compound	case	theory	remark	optical permittivity normal to (001)
BaTiO3 (bulk, tetragonal, P4mm)	stress-free	PBEsol on r2SCAN+rVV10 geometries	not checked against measurements	5.65